First-principles data

Formula  Symmetry  Theory  Remark  Heat of formation [eV atom⁻¹]
Pb1 Se2 Te1 Zn2  #156  SevenNet-l3i5 (machine-learned potential)  -  -0.50
As2 Bi1 Pd2 Sb1  #4  DFT (LDA)  doubtful: it includes the strain energy of another functional's geometry  -0.27